When Be2MnI6 [Ibam] is calculated with r2SCAN+U, the net magnetization is 0.00 Bohr magnetons per atom.
When Ti2BS [P6_3/mmc] is calculated with PBE, the net magnetization is 0.00 Bohr magnetons per atom.
When SrMoO3 [C2/m] is calculated with r2SCAN+U, the net magnetization is 0.00 Bohr magnetons per atom.
We ran HSE06 on cesium hexafluorosilicate [P-3m1] and found that its net magnetization is 0.00 Bohr magnetons per atom.
When ordered Ta1.5Nb0.5S [P4mm] is calculated with r2SCAN+rVV10, the net magnetization is 0.00 Bohr magnetons per atom.
We ran r2SCAN+D3 on RbAgCl3 (rubidium silver chloride) [I4/mmm] and found that its net magnetization is 0.00 Bohr magnetons per atom.
When SnBr2 [P4322] is calculated with r2SCAN+rVV10, the net magnetization is 0.00 Bohr magnetons per atom.
When Eu5Ge3 (europium germanide) [I4/mcm] is calculated with PBE, the net magnetization is 4.38 Bohr magnetons per atom.
We ran rev-vdW-DF2 on the K-Pt-Sn compound KPt2Sn2 [R-3m] and found that its net magnetization is 0.00 Bohr magnetons per atom.
When Mn2Rh2B (manganese rhodium boride) [P4/mmm] is calculated with r²SCAN, the net magnetization is 0.00 Bohr magnetons per atom.
When HoScO3 [Cm] is calculated with r²SCAN (remark: 4f moments left out), the net magnetization is 0.00 Bohr magnetons per atom.
We ran r²SCAN on Zr2TiBi3 [P63/mmc] and found that its net magnetization is 0.00 Bohr magnetons per atom.
When TiV2O3 (titanium vanadium oxide) [P4/mmm] is calculated with r²SCAN, the net magnetization is 0.00 Bohr magnetons per atom.
When EuNbO2N [Pmc21] is calculated with r²SCAN, the net magnetization is 0.00 Bohr magnetons per atom.
We ran r2SCAN+rVV10 on GdCrN6H12 [R-3] and found that its net magnetization is 0.50 Bohr magnetons per atom.
We ran rev-vdW-DF2 on SbS2ClF6 [P1] and found that its net magnetization is 0.00 Bohr magnetons per atom.